We ran PBEsol+DMFT on FeTi2Ga2 (P4/mbm, no. 127) ((001) in-plane biaxial strain of +3%) and found that its largest screened d-shell local moment in the paramagnetic phase is 1.002 μB, its largest instantaneous d-electron local moment is 2.068 μB and its quasiparticle mass renormalisation is 2.247.
When Sr3HgSb2O9 (P-3m1, no. 164) is calculated with hybrid DFT (HSE06), the calculated Eg is 1.16 eV.
We ran hybrid DFT (HSE06) on KSrAs (P4/nmm, no. 129) (cell parameters taken from KSrSb) and found that its average electron effective mass is 0.21 m0.
We ran DFT-PBEsol on Au2Ag2Ga (P4/mbm, no. 127) (-1% [110] uniaxial strain) (remark: doubtful) and found that its energy relative to the unstrained structure is 0.635 meV atom⁻¹.
When NiAgCuAl (Pmmm, no. 47) ((001) in-plane biaxial strain of +3%) is calculated with DFT (r2SCAN), the a-axis lattice constant is 3.623 Å, the b lattice parameter is 3.896 Å, the lattice parameter c is 3.810 Å, the density ρ is 7.938 g/cc, the mean nearest-neighbour (NN) spacing is 2.629 Å and the shortest Ni–neighbor distance in the first coordination shell is 2.629 Å.
We ran HSE06+D3 on C4H4N8O2 (P2_1/c, no. 14) and found that its shortest N–neighbor distance in the first coordination shell is 1.020 Å and its maximum first-shell bond length around nitrogen is 1.407 Å.
We ran DFT-PBEsol on Cu4ZnCdAl2Te8 (Amm2, no. 38) ((001) in-plane biaxial strain of -0.5%) and found that its density of states within about 0.4 eV of the Fermi energy is 0.436 states/eV per atom, its energy relative to the unstrained structure is 0.097 meV atom⁻¹ and its mean in-plane normal stress in the tension-positive convention is -0.227 GPa.
When MgLi2SiS4 (I-42m, no. 121) is calculated with DD-r2SCANH, the calculated Eg is 5.11 eV.
When ScCdIn2 (P4/mmm, no. 123) is calculated with MACE-MPA-0 (machine-learned potential), the formation energy is -0.31 eV atom⁻¹.
We ran DFT-PBEsol on CuAgGeS3 (Cm, no. 8) and found that its a-axis lattice constant is 12.59 Å, its b lattice parameter is 3.787 Å, its lattice parameter c is 5.494 Å, its density ρ is 4.786 g/cc, its mean nearest-neighbour (NN) spacing is 2.270 Å and its angle β between the conventional lattice vectors a and c is 115.6 deg.
When CoRu2Ni3GeSi5 (P4mm, no. 99) is calculated with DFT-PBEsol, the formation energy is -0.46 eV atom⁻¹.
When LiSe8 (Cm) is calculated with hybrid DFT (HSE06) (remark: doubtful: the average over energy may be far from the value at the Fermi level itself, and can even change the other way), the density of states within about 0.2 eV of the Fermi energy is 0.175 states/eV per atom.
We ran r2SCAN+rVV10 on Ca3Ni7SiGe (R-3m, no. 166) (100% unlike-species pairs, R-3m ordering) and found that its V/N is 14.6 A^3/atom.
When silver (R-3m, no. 166) is calculated with DFT (r2SCAN), the density of states within about 0.2 eV of the Fermi energy is 0.262 states/eV per atom and the mean Fermi velocity ⟨vF⟩ is 14.17 10⁵ m/s.
When TaAsSe (P4/nmm, no. 129) is calculated with mBEEF, the V/N is 18.1 A^3/atom.
We ran DFT-PBEsol on KYIn2I6 (R3) (remark: doubtful) and found that its average electron effective mass is 1.56 m0.